Hf3Ni2Zn9 (space group Immm); r2SCAN; unscreened plasma energy of free electrons 3.96 eV; least unscreened plasma energy over polarisations 3.00 eV; lowest plasmon 15.19 eV; plasmonic quality −ε1/ε2 at 633 nm 0.27; sunlight absorbed by an opaque piece 40 %; daylight through a 10 nm film 31 %
CaMgAl (space group Pmmn); r2SCAN; unscreened plasma energy of free electrons 4.18 eV; least unscreened plasma energy over polarisations 1.64 eV; lowest plasmon 11.34 eV; plasmonic quality −ε1/ε2 at 633 nm 1.0; sunlight absorbed by an opaque piece 34 %; daylight through a 10 nm film 33 %
Hf3RhPd2Al3 (space group P-62m); r2SCAN; unscreened plasma energy of free electrons 3.26 eV; least unscreened plasma energy over polarisations 2.43 eV; lowest plasmon 15.14 eV; plasmonic quality −ε1/ε2 at 633 nm 0.07; sunlight absorbed by an opaque piece 44 %; daylight through a 10 nm film 29 %
CaPd4Zn2 (space group Fmmm); r2SCAN; unscreened plasma energy of free electrons 4.77 eV; least unscreened plasma energy over polarisations 4.01 eV; lowest plasmon 8.82 eV; plasmonic quality −ε1/ε2 at 633 nm 0.34; sunlight absorbed by an opaque piece 37 %; daylight through a 10 nm film 26 %
WNi9In2 (space group P4/mmm); r2SCAN; unscreened plasma energy of free electrons 2.20 eV; least unscreened plasma energy over polarisations 1.53 eV; lowest plasmon 14.32 eV; plasmonic quality −ε1/ε2 at 633 nm 0.32; sunlight absorbed by an opaque piece 35 %; daylight through a 10 nm film 18 %
Pd2Pt2Cu (space group R-3m); r2SCAN; unscreened plasma energy of free electrons 4.40 eV; least unscreened plasma energy over polarisations 4.09 eV; plasmonic quality −ε1/ε2 at 633 nm 0.87; sunlight absorbed by an opaque piece 26 %; daylight through a 10 nm film 23 %; width of hyperbolic range 0.00 eV
Rb6Au2OF (space group R-3m); r2SCAN+rVV10; unscreened plasma energy of free electrons 1.59 eV; least unscreened plasma energy over polarisations 1.01 eV; lowest plasmon 1.41 eV; width of clear window above plasmon 0.46 eV; sunlight absorbed by an opaque piece 77 %; daylight through a 10 nm film 90 %
Y2PtAuAl4 (space group Amm2); r2SCAN; unscreened plasma energy of free electrons 3.51 eV; least unscreened plasma energy over polarisations 2.42 eV; lowest plasmon 15.08 eV; sunlight absorbed by an opaque piece 46 %; daylight through a 10 nm film 20 %; width of hyperbolic range 0.00 eV
DyCr2Si2 (space group I4/mmm); r2SCAN; unscreened plasma energy of free electrons 3.09 eV; least unscreened plasma energy over polarisations 2.66 eV; lowest plasmon 17.12 eV; sunlight absorbed by an opaque piece 51 %; daylight through a 10 nm film 23 %; width of hyperbolic range 0.00 eV
Ag3Br3F (space group Cmcm); r2SCAN+rVV10; unscreened plasma energy of free electrons 2.56 eV; least unscreened plasma energy over polarisations 0.41 eV; lowest plasmon 2.02 eV; width of clear window above plasmon 2.02 eV; sunlight absorbed by an opaque piece 68 %; daylight through a 10 nm film 93 %
Mg2AgGa3 (space group Pmm2); r2SCAN; unscreened plasma energy of free electrons 7.76 eV; least unscreened plasma energy over polarisations 5.75 eV; lowest plasmon 12.43 eV; plasmonic quality −ε1/ε2 at 633 nm 0.72; sunlight absorbed by an opaque piece 21 %; daylight through a 10 nm film 12 %
ZrVAl6 (space group P4/mmm); r2SCAN; unscreened plasma energy of free electrons 2.77 eV; least unscreened plasma energy over polarisations 2.25 eV; lowest plasmon 16.79 eV; sunlight absorbed by an opaque piece 47 %; daylight through a 10 nm film 15 %; width of hyperbolic range 0.00 eV